Computed values

At the r²SCAN level, V₇Ti₄CuO₂₈ (#1) (remark: the magnetic order is undecided) shows a highest magnetic moment on any atom of 1.00 μB, a magnetic polarization J of 0.07 T and an energy of the lowest non-ferromagnetic order relative to the ferromagnetic state of 0.0 meV per magnetic atom.
According to r²SCAN+rVV10, InZnFe₆N₂ (#12) has a highest magnetic moment on any atom of 2.39 μB, a magnetic polarization J of 0.00 T, an abs(P(EF)) of 0.00 % and an energy of the lowest non-ferromagnetic order relative to the ferromagnetic state of -8 meV per magnetic atom.